{"compound": "ScCu₂Al", "space_group": "Fm3̄m", "method": "LDA", "single-crystal elastic constant C44 [GPa]": 79.81, "VRH Poisson's ratio": 0.307, "longitudinal wave speed cL in a polycrystal [km s⁻¹]": 5.919, "aggregate shear-wave velocity VS [km s⁻¹]": 3.122, "θD from the mean sound velocity [K]": 432.9}